DFT results

Hf4CN in Cmmm, (010) surface, 7.5 Å film / r²SCAN / workfunction 3.49 eV
TiNbSi4 (001) in C2/m, slab thickness = 21.5 Å / LDA / DOS within ~0.2 eV of E_F 0.437 states/eV per atom
Y2Ni2Se in R-3m / BEEF-vdW / DOS within ~0.2 eV of E_F 0.841 states/eV per atom / electron spin polarization in an energy window around E_F -9.01 % / max. atomic spin moment m_s 0.095 Bohr magnetons
VNbCSn in P-6m2 / r²SCAN / DOS within ~0.4 eV of E_F 0.624 states/eV per atom
Ti7Co6 in R-3m / PBEsol+DMFT / theoretical bandgap 0.00 eV
SnCoGe (110) in F-43m, slab thickness = 18.7 Å / r²SCAN (remark: doubtful: the k-mesh, or the interpolation on it, may be too coarse) / DOS within ~0.2 eV of E_F 0.578 states/eV per atom
MgZn4Se4Te (010) in Imm2, slab thickness = 4.1 Å / PBEsol / IP 5.46 eV
Ag7Cu in P4/mmm, neutral point defect V_Cu, 32-atom simulation cell / r²SCAN+SOC / DOS within ~0.4 eV of E_F 0.271 states/eV per atom
RhCu (101) in I41/amd, slab thickness = 9.9 Å / r²SCAN / average nearest-neighbor distance ⟨d_NN⟩ 2.538 Å / slab thickness between the outermost nuclei 8.854 Å / minimum atomic pair distance r_min 2.513 Å
SrCoRuGe2 (100) in I-4m2, slab thickness = 4.1 Å / r²SCAN+rVV10 / surface energy 1.54 J/m2
La6InSn2 in P-62m / PBEsol / DOS within ~0.2 eV of E_F 1.273 states/eV per atom / Hill shear modulus 14.09 GPa / polycrystalline Young's modulus (Hill) 38.49 GPa / elastic tensor component C11 72.59 GPa / elastic tensor component C12 43.03 GPa / elastic tensor component C13 39.25 GPa
TiSe3 in P21/m / rev-vdW-DF2 / ΔE_f -0.86 eV per atom
Ba2Pt4NiGe3 in P-4m2, neutral point defect V_Pt (site 1 of 3), 30-atom simulation cell / TASK / DOS within ~0.4 eV of E_F 0.701 states/eV per atom
MoSi5C6 in P3m1, neutral point defect V_Si (site 3 of 5), 48-atom simulation cell / SCAN+rVV10 / DOS within ~0.4 eV of E_F 0.194 states/eV per atom
Al5As3PSb in Cm / PBEsol / ΔE_f -0.38 eV per atom
Sn5Ge4Si3 in Pm, neutral point defect V_Si (next to 4 Sn), 24-site supercell, all Δμ = 0 relative to the elemental phases / r²SCAN (remark: doubtful) / formation energy 0.91 eV
cubic BaSnO3 in Pm-3m, Hf substituting for Sn, 1 in 8 / PET-OMat-S+D3(BJ) (machine-learned potential) / substitution energy -6.07 eV
Ga5AlPSb5 in P1, point defect As_Sb (site 5 of 5), 1 of 10 replaced / r²SCAN / unit-cell edge length a 4.237 Å / b-axis lattice constant 7.345 Å / c-axis lattice parameter 11.18 Å / average bond length at the dopant site (4 nearest neighbors) 2.484 Å / relative variation of the volume per atom -2.267 %
Y2TeS in P63/mmc / PET-MAD-S 1.6 (machine-learned potential) (remark: without LO-TO splitting) / highest phonon wavenumber at q = 0 (without LO–TO splitting) 302 1/cm
RbAuC2 (110) in P4/mmm, slab thickness = 6.3 Å / SCAN / electron affinity χ 2.47 eV
Zn5S2SeTe2 in I-4m2, (100) surface, 8.1 Å film / r²SCAN+rVV10 / surface energy 0.48 J/m2
Ca2Pd6Ge3 in P-62m / PET-OMAD-S (machine-learned potential) / bulk modulus B_0 106 GPa
IrRhNi2 in I-4m2, point defect Au_Rh, 1 of 9 replaced / r²SCAN / unit-cell edge length a 3.633 Å / c-axis lattice parameter 7.488 Å / average bond length at the dopant site (12 nearest neighbors) 2.633 Å / relative variation of the volume per atom 0.864 %
HfNiP in Pnma / HSE12s / DOS within ~0.4 eV of E_F 0.350 states/eV per atom
RbTl3I4 in Cmmm, neutral point defect V_Rb, 32-site supercell, all Δμ = 0 relative to the elemental phases / HSE06 (remark: doubtful: it includes the strain energy of another functional's geometry) / formation energy 4.15 eV
PtBiSe (001) in P213, slab thickness = 9.7 Å / r²SCAN / average nearest-neighbor distance ⟨d_NN⟩ 2.615 Å / slab thickness between the outermost nuclei 8.214 Å / minimum atomic pair distance r_min 2.521 Å
FeCo3Ge in Cmcm / HSE06 / theoretical bandgap 0.00 eV
ScNi2Al in Fm-3m, (110) surface, 8.5 Å film / HSE06 / workfunction 3.87 eV
Cu6Al (11-20) in R-3m, slab thickness = 3.9 Å / EAM (force field) / surface energy 1.43 J/m2
NbS2Br2 in C2/m, sheet, 2 layers / r²SCAN+D3(BJ) / cleaving energy 0.27 J/m2
stillwellite-type SrBPO5, neutral point defect H_i, 24-atom simulation cell / r²SCAN / theoretical widest DOS gap near the Fermi level E_F 3.341 eV / theoretical occupied-unoccupied gap 3.341 eV
YInSe3 in R3m, point defect S_Se (next to 1 In), 1 of 21 replaced / PBE0 / theoretical widest DOS gap near the Fermi level E_F 2.220 eV / theoretical occupied-unoccupied gap 2.220 eV